Computed values

According to MS-PBEl, LaAu2 in Imma has a near-Fermi-level density of states (DOS, window half-width ≈ 0.2 eV) of 0.729 states/eV per atom.

According to PET-OMAD-S (machine-learned potential), In substituting for Ag in Sr2YAg2 in P4/mbm (1 in 12) has a substitutional energy of -0.31 eV.